Calculated properties

GaN, Be at the Ga position neighboring Si at the Ga position, charge 0, Cs symmetry, local vibrational mode: the 7th highest of 9, shared by the defect's Si and Be, in a phonon gap by DFT (r2SCAN) (remark: its lab check passed, but had no case like this) => Δω_harm (²⁸Si→³⁰Si at defect Si) -3.8 1/cm
GaAs, B at the Ga position neighboring O at the As position, charge +1, Cs symmetry, local vibrational mode: the 4th highest of 4 by DFT (r2SCAN) (remark: the structure may be metastable in r2SCAN) => harmonic wavenumber shift Δν on substituting ¹⁸O for ¹⁶O at the defect's oxygen site -6.4 1/cm, Δω_harm (¹¹B→¹⁰B at defect B) 9.3 1/cm
m-ZrO2, Ca at the Zr position neighboring Si at the Zr position, charge -2, C1 symmetry, local vibrational mode: the highest of 3, mainly a stretch of O-Si by DFT (r2SCAN) (remark: its lab check passed, but had no case like this) => Δω_harm (²⁸Si→³⁰Si at defect Si) -6.0 1/cm, change in harmonic vibrational frequency on ¹⁸O labelling of one ¹⁶O lying 1.62 Å from the Si of the defect -39.9 1/cm
rhombohedral LaAlO3 in R-3c, no. 167, Mg at the Al position neighboring N at the O position, charge +4, C1 symmetry, local vibrational mode: the highest of 4 found about its light atoms, mainly a stretch of O-N by DFT (r2SCAN) (remark: its lab check passed, but had no case like this) => isotopic shift in harmonic frequency on replacing the defect's ¹⁴N with ¹⁵N -23.1 1/cm, change in harmonic vibrational frequency on ¹⁸O labelling of one ¹⁶O lying 1.29 Å from the N of the defect -20.8 1/cm
HfO2 in Pca21, C on O's site next to Mg on Hf's site, charge -1, at a 3-fold site of O, C1 symmetry, local vibrational mode: the only one, mainly a stretch of O-C by DFT (r2SCAN) (remark: its lab check passed, but had no case like this) => ¹²C→¹³C isotope shift of the harmonic frequency for the defect's C atom -24.0 1/cm, change in harmonic vibrational frequency on ¹⁸O labelling of one ¹⁶O lying 1.43 Å from the C of the defect -17.1 1/cm
Ge, substitutional C neighboring substitutional Si, at the measured lattice, charge 0, C3v symmetry, local vibrational mode: the 4th highest of 4 by DFT (r2SCAN) => ¹²C→¹³C isotope shift of the harmonic frequency for the defect's C atom -1.3 1/cm, Δω_harm (²⁸Si→³⁰Si at defect Si) -6.6 1/cm
cubic diamond (C), substitutional Mg neighboring interstitial H, charge 0, Cs symmetry, local vibrational mode: the highest of 2, mainly a stretch of C-H by DFT (r2SCAN) (remark: may depend on the cell's size and k-points; rough, as the stretch pulls hard on its neighbours) => change in harmonic wavenumber upon deuteration at the defect's H site -1004.6 1/cm, harmonic H/D frequency ratio with the defect's H replaced by D 1.375, ¹²C→¹³C isotope shift of the harmonic frequency for one C atom 1.04 Å from the defect's H -7.3 1/cm
2H-WSe2 in P63/mmc, Re on W's site next to interstitial H, 2H polytype, at the measured lattice, charge 0, C2v symmetry, local vibrational mode: the 2nd highest of 3 by DFT (r2SCAN) => change in harmonic wavenumber upon deuteration at the defect's H site -378.1 1/cm, harmonic H/D frequency ratio with the defect's H replaced by D 1.410